DFT results

TiMoAl6 in Cmmm
functional: GGA-PBEsol
D(E) averaged from about 0.2 eV below to about 0.2 eV above E_F: 0.260 states/eV per atom